DFT results

Within DFT-PBEsol, Sb substituting for Ge in HfGeO4 in Cmmm (under -0.8% of biaxial strain in the (010) plane (on the ordered crystal's own axes), 1 in 4) (remark: doubtful) is found to have an energy of substitution of 2.02 eV.